Computed values

Calculations on Co(acac)2 adsorbed on Si-terminated CoSi2(111) precovered with 4.0 CH3 per nm² (1.49 nm² cell, acac: acetylacetonate) with rev-vdW-DF2 (remark: the surface itself rearranges) yield a shortest interfacial Co–Si bond, adsorbate Co to surface Si of 2.21 angstrom, a shortest bond from adsorbate Co to surface Co of 2.63 angstrom, a shortest interfacial C–Co bond, adsorbate C to surface Co of 2.05 angstrom, a shortest interfacial O–Si bond, adsorbate O to surface Si of 1.75 angstrom, a shortest interfacial C–Si bond, adsorbate C to surface Si of 2.02 angstrom and a max. C-C bond length (adsorbate) of 1.53 angstrom.